Simulation summary

Compound & Symmetry & System & Functional & Remark & Result \\
\hline
Sc2Pt4ZnSi3 & P-4m2 & neutral Pt self-interstitial (Pt(i)), simulation box of 30 atoms & HSE06 & - & density of states within about 0.4 eV of the Fermi level 0.434 states/eV per atom \\
Zr3Nb2MoN6 & P-6m2 & neutral Mo on the Zr site (Mo(Zr)) (site 2 of 2), simulation box of 48 atoms & r2SCAN & - & mean outward shift of the defect site's first shell of neighbours -0.046 Å; largest shift of a host atom 0.050 Å \\
GeS2 & Fdd2 & (100) surface, 11.9 Å film & PET-MAD-S 1.6 (machine-learned potential) & doubtful: the cells may differ in a second way, such as a distortion that only some of them made, so their differences needn't come from the stated change & surface energy 0.45 J/m² \\
Mg2CdZn2Se5 & Imm2 & - & MACE-MPA-0 (machine-learned potential) & - & energy of formation -0.91 eV per atom \\
Cs2Sr2AsBi & P4mm & substitutional Sn impurity at the Bi site (Sn(Bi)), 1 in every 4 substituted & SCAN0 & - & net spin moment of the cell 1 μB; largest spin moment on one atom 0.274 μB \\
(1 1 0) Li2MgIn surface & Fm-3m & film thickness 7.0 Å & r2SCAN+SOC & - & density of states within about 0.2 eV of the Fermi level 0.426 states/eV per atom \\
Nb2W2O11 & R-3m & sheet, 1 layer & LDA & - & ionization potential 9.20 eV \\
PdCu3 & P6_3/mmc & neutral interstitial H (H(i)), simulation box of 24 atoms & HSE06 & - & density of states within about 0.4 eV of the Fermi level 0.206 states/eV per atom \\
Ti3TaC & C2/m & neutral Ta vacancy, 30-atom cell & PBEsol & - & density of states within about 0.4 eV of the Fermi level 1.010 states/eV per atom \\
(1 1 0) ScZr4Ru5 surface & P4/mmm & film thickness 9.1 Å & PBEsol & - & work function 4.28 eV \\
Sc4AsS3 & I4/mmm & (100) surface, 13.1 Å film & WC & doubtful & density of states within about 0.2 eV of the Fermi level 0.565 states/eV per atom \\
(1 1 0) Pb7S3Se4 surface & C2/m & film thickness 8.3 Å & PET-OMAD-S (machine-learned potential) & - & surface energy 0.41 J/m² \\
Rb3AuSn4 & Pmmn & - & HSE06 & - & calculated widest gap near the Fermi level 0.975 eV; calculated gap between filled and empty levels 0.975 eV \\
Al2B5N7 & Cm & substitutional Cd impurity at the Al site (Cd(Al)), 1 in every 6 substituted & rVV10 & - & net spin moment of the cell 1 μB; largest spin moment on one atom 0.197 μB \\
Li2HgSiSe4 & I-42m & - & PBEsol & - & lowest optical phonon at the zone centre (negative if imaginary) 39.07 cm⁻¹ \\
HfTiVSe6 & - & neutral missing Se atom (Va(Se)) (next to 1 Hf and 2 Ti) in a sheet, simulation box of 27 atoms & HSE06 & doubtful: the average over energy may be far from the value at the Fermi level itself, and can even change the other way & density of states within about 0.4 eV of the Fermi level 0.085 states/eV per atom \\
ScPd6Sb & P4/mmm & - & r2SCAN & - & lattice constant a 5.627 Å; lattice constant c 4.020 Å \\
magnesium peroxide & Pa-3 & substitutional Pb impurity at the Mg site (Pb(Mg)), 1 in every 16 substituted & PBEsol & - & substitution energy 4.92 eV \\
MgZn2Te3 & Cmc21 & (110) surface, 12.8 Å film & BLYP & - & ionization potential 5.14 eV \\
Zr3GaN & Cmcm & (110) surface, 6.4 Å film & PBEsol & - & work function 3.45 eV \\
Ag2BiO3 & Pc & - & PBEsol & - & shear modulus (Hill average) 15.91 GPa; Young's modulus (Hill average) 45.51 GPa; Poisson's ratio (Hill average) 0.431; longitudinal speed of sound in a polycrystal 3.869 km/s; transverse speed of sound in a polycrystal 1.350 km/s; elastic Debye temperature 185.3 K \\
Hf5S3Se5Te2 & P3m1 & neutral Se interstitial, 45-atom cell, from the pure elements & rVV10 & - & defect formation energy 1.63 eV \\
MnAsSe4 & - & neutral Se on the As site (Se(As)) in a sheet, simulation box of 36 atoms & r2SCAN+rVV10 & - & work function 5.53 eV \\
MgPd14In & P4/mmm & neutral Pd vacancy (site 2 of 5), 32-atom cell & GAM & - & density of states within about 0.4 eV of the Fermi level 1.133 states/eV per atom \\
Ti5N2 & P-1 & neutral missing Ti atom (v(Ti)) (site 2 of 3), simulation box of 28 atoms & rev-vdW-DF2 & - & density of states within about 0.4 eV of the Fermi level 0.808 states/eV per atom \\
V3Co & Pm-3n & substitutional Pb impurity at the vanadium site (Pb(V)), 1 in every 24 substituted & MS1 & - & density of states within about 0.4 eV of the Fermi level 0.920 states/eV per atom \\
(11-20) LuTlPo2 surface & R-3m & film thickness 13.2 Å & EV93 & - & calculated smallest direct gap 1.213 eV \\
ScRhGaAl4 & P4/mmm & neutral Al vacancy, 28-atom cell & r2SCAN & - & density of states within about 0.4 eV of the Fermi level 0.335 states/eV per atom \\
Ba2Fe2OSe2F2 & I4/mmm & (100) surface, 4.1 Å film & PBEsol & - & largest spin moment on one atom 3.199 μB \\
Rb2CdF2Cl2 & - & (100)-oriented film, approximately 9 Å thick, indexed in the ordered unit cell, with Zn on the outermost Cd sites & HSE06 & - & calculated smallest direct gap 5.354 eV \\
(0 0 1) Pt2Cu surface & I4/mmm & film thickness 22.3 Å & PBEsol & - & calculated band gap 0.00 eV \\
TaSnS3Se & P3m1 & N substituting for S (site 2 of 3), 1 in 12 & r2SCAN+D3(BJ) & doubtful & substitution energy 2.41 eV \\